DFT results

With HSE06, we obtain for Zr on Al's site in wurtzite AlN in P63mc (charge 0, spin 1/2, about Cs symmetry, nucleus: N with 3 Al at 1.85 to 1.87 Å and 1 Zr at 2.13 Å, 2.13 Å from the atom with the most spin) a ¹⁴N principal hyperfine coupling constant (smallest in magnitude) of -2.47 MHz, an intermediate-magnitude principal value of the ¹⁴N hyperfine tensor of -2.72 MHz, a largest-magnitude principal component of the nitrogen-14 hyperfine interaction of 3.73 MHz and a part of the ¹⁴N hyperfine constant a_iso due to core-electron spin polarization of -1.10 MHz. With HSE06, we obtain for Be on B's site next to C on N's site in h-BN in P63/mmc (at the measured lattice, charge +1, spin 1/2, about Cs symmetry, nucleus: N with 2 B at 1.46 Å and 1 Be at 1.67 Å, with the most spin, mean of 2 alike) a ¹⁴N principal hyperfine coupling constant (smallest in magnitude) of 4.54 MHz, an intermediate-magnitude principal value of the ¹⁴N hyperfine tensor of 4.77 MHz, a largest-magnitude principal component of the nitrogen-14 hyperfine interaction of 74.9 MHz and a part of the ¹⁴N hyperfine constant a_iso due to core-electron spin polarization of -23.5 MHz. Calculations on the molybdenum interstitial (Mo_i) in wurtzite gallium(III) nitride (charge +3, spin 3/2, about Cs symmetry, nucleus: N with 3 Ga at 1.95 to 1.98 Å and 1 Mo at 2.04 Å, 2.04 Å from the atom with the most spin) with HSE06 yield a ¹⁴N principal hyperfine coupling constant (smallest in magnitude) of 1.54 MHz, an intermediate-magnitude principal value of the ¹⁴N hyperfine tensor of -2.54 MHz, a largest-magnitude principal component of the nitrogen-14 hyperfine interaction of 3.12 MHz and a part of the ¹⁴N hyperfine constant a_iso due to core-electron spin polarization of -2.82 MHz.